Calculated properties

* Sn₂HfBa₃O₉ (Cmmm): PBE volume 14.6 Å³/atom
* ordered Sn₀.₇₅Si₀.₂₅ (P6₃mc): revPBE (remark: doubtful: it includes the strain energy of another functional's geometry) energy of formation 0.12 eV/atom